Calculated properties

r²SCAN predicts that the (102) surface of B2O4Sr (Pbcn, no. 60) (terminated by half a plane of O over half a plane of B2O2, half a plane of SrO2, half a plane of B2O2, half a plane of O and Sr, from the bulk band edges) has an E_vac − E_VBM of 7.0 eV.